First-principles data

compound, space group, case, theory, remark, result, experiment
β-divanadium pentoxide, -, "Ag_V defect (4-fold site), 1 in 8", r²SCAN+D3(BJ), -, calculated largest spacing between adjacent energy levels near the Fermi level 1.159 eV; calculated energy of the lowest unoccupied state relative to the highest occupied state 1.159 eV, undoped V2O5 (Pmmn): band gap 2.23 eV
SrAgBiSe₃, P2₁/m, "(010) surface, 4.2 Å film", HSE06, -, electron affinity 3.19 eV, -
Au₄Al, P2₁3, "(001) surface, 3.5 Å film", r2SCAN, doubtful, N(E) within ~0.2 eV of E_F 0.304 states/eV per atom, -
BaPtGa, P2₁3, "(001) surface, 10.2 Å film", r2SCAN, -, average nearest-neighbor distance 2.652 Å; film thickness measured between the outermost atomic centers 8.557 Å; minimum nearest-neighbour distance 2.390 Å, -